DFT results

According to r2SCAN, Al-terminated CsCl-type NiAl(111) with 7.8 O atoms per nm², deposited at random and annealed (averaged over 2 configurations, surface cell area 128 Å²) (remark: not checked against measurements) has a fraction of reflected electrons that keep their in-plane wavevector of 0.31 and a fraction of electrons reflected into another band of 0.16.

At the r2SCAN level, bcc Mo(211) with one surface Mo vacancy per cell (slab supercell with a 146 Å² surface area per side) (remark: not checked against measurements) shows a fraction of reflected electrons that keep their in-plane wavevector of 0.61 and a fraction of electrons reflected into another band of 0.31.

According to r2SCAN, bcc W(100) with one adsorbed Ti atom per cell (161 Å² surface cell) (remark: not checked against measurements; the bare face reconstructs in this cell) has a fraction of reflected electrons that keep their in-plane wavevector of 0.68 and a fraction of electrons reflected into another band of 0.33.

At the r2SCAN level, face-centred cubic rhodium (100) surface carrying one ruthenium adatom per surface cell (slab supercell with a 116 Å² surface area per side) (remark: not checked against measurements; a lower electronic state was found but not used) shows a fraction of reflected electrons that keep their in-plane wavevector of 0.62 and a fraction of electrons reflected into another band of 0.36.

According to r2SCAN, D022 Al3Hf(112) under a thin melt-quenched SiO2 layer (surface cell of 116 Å², layer of 39 atoms/nm², ensemble average over 2 samples) (remark: not checked against measurements; a learned potential made the layer) has a fraction of reflected electrons that keep their in-plane wavevector of 0.45 and a fraction of electrons reflected into another band of 0.36.

According to r2SCAN, melt-quenched Al$_{2}$O$_{3}$ thin film on MnP-type NiSi(010) (surface cell of 114 Å², layer of 48 atoms/nm², ensemble average over 2 samples) (remark: not checked against measurements; a learned potential made the layer) has a fraction of reflected electrons that keep their in-plane wavevector of 0.38 and a fraction of electrons reflected into another band of 0.62.

According to r2SCAN, D022 Al3Ti(112) with one adsorbed O atom per cell (slab supercell with a 110 Å² surface area per side) (remark: not checked against measurements) has a fraction of reflected electrons that keep their in-plane wavevector of 0.67 and a fraction of electrons reflected into another band of 0.28.

At the r2SCAN level, S-adsorbed Si-terminated CoSi$_{2}$(111) surface of the fluorite phase, 1 S atom per cell (surface termination: first layer 0.77 Å above second layer ((Co)), surface unit cell area 147 Å²) (remark: not checked against measurements) shows a fraction of reflected electrons that keep their in-plane wavevector of 0.74 and a fraction of electrons reflected into another band of 0.48.

At the r2SCAN level, one chlorine atom per cell adsorbed on CsCl-type RuAl(110) (slab supercell with a 101 Å² surface area per side) (remark: not checked against measurements) shows a fraction of reflected electrons that keep their in-plane wavevector of 0.77 and a fraction of electrons reflected into another band of 0.35.

According to r2SCAN, Ta-adsorbed hcp Ru(11$\bar{2}$0) surface with one Ta adatom per surface cell (slab supercell with a 80 Å² surface area per side) (remark: not checked against measurements) has a fraction of reflected electrons that keep their in-plane wavevector of 0.59 and a fraction of electrons reflected into another band of 0.52.

According to r2SCAN, bcc W(110) capped with a thin melt-quenched SiC layer (surface cell of 114 Å², layer of 44 atoms/nm², ensemble average over 2 samples) (remark: not checked against measurements; a learned potential made the layer) has a fraction of reflected electrons that keep their in-plane wavevector of 0.34 and a fraction of electrons reflected into another band of 0.40.

At the r2SCAN level, face-centred cubic copper (100) with 7.8 × 10¹⁸ titanium atoms per m², deposited randomly and annealed (averaged over 2 configurations, surface cell area 102 Å²) (remark: not checked against measurements; the added atoms have clustered) shows a fraction of reflected electrons that keep their in-plane wavevector of 0.16 and a fraction of electrons reflected into another band of 0.00.

At the r2SCAN level, CsCl-type RhAl(110) with random on-lattice roughness from 0.5 ML of self-adatoms (averaged over 2 configurations, surface cell area 100 Å²) (remark: not checked against measurements; a wider cell would probably scatter more) shows a fraction of reflected electrons that keep their in-plane wavevector of 0.59 and a fraction of electrons reflected into another band of 0.30.

According to r2SCAN, C54 TiSi2(001) roughened by 0.75 monolayer of its own atoms on random lattice sites (mean of 2 samples, 157 Å² surface cell, with a the shortest axis and c the longest) (remark: not checked against measurements; the bare face reconstructs in this cell) has a fraction of reflected electrons that keep their in-plane wavevector of 0.28 and a fraction of electrons reflected into another band of 0.56.

At the r2SCAN level, CsCl-type RuAl(110) under a thin melt-quenched SiO2 layer deposited with about 4 extra O atoms per nm² (layer of 43 atoms per nm², mean of 2 samples, 101 Å² surface cell) (remark: not checked against measurements; a learned potential made the layer) shows a fraction of reflected electrons that keep their in-plane wavevector of 0.47 and a fraction of electrons reflected into another band of 0.47.

At the r2SCAN level, hcp Ru(10$\bar{1}$0) with a thin RuO$_{2}$ capping layer generated by melt-quench (overlayer of 42 atoms/nm², averaged over 2 samples, substrate cut with a first interlayer spacing of 0.78 Å, surface cell area 92 Å²) (remark: not checked against measurements; a learned potential made the layer) shows a fraction of reflected electrons that keep their in-plane wavevector of 0.35 and a fraction of electrons reflected into another band of 0.58.